With HSE06, we obtain for an O vacancy with added H and F near the a-SiO2/a-InGaZnO4 interface (model 2) (a-InGaZnO4 side of interface 1, d = 0.5 Å) (remark: one site in one model; shallow levels aren't counted; includes a wider rearrangement of the stack) an only stable charge state within the gap of amorphous InGaZnO4 of 2 e.
Calculations on O vacancy in the vicinity of the a-InGaZnO4/a-HfO2 interface (a-HfO2 side of interface 1, d = 5.7 Å) with HSE06 (remark: one site in one model; shallow levels aren't counted; a lower structure may be missing) yield an only stable charge state within the gap of amorphous InGaZnO4 of 2 e.
Calculations on oxygen-vacancy–hydrogen complex near the interface of an amorphous Al2O3 film on amorphous InGaZnO4 (a-InGaZnO4 side of interface 1, d = 2.4 Å) with HSE06 (remark: one site in one model; shallow levels aren't counted; the passivant doesn't stay bonded at the defect; a nearby site is lower; a lower state of another sort isn't counted; includes a wider rearrangement of the stack) yield an only stable charge state within the gap of amorphous InGaZnO4 of 3 e.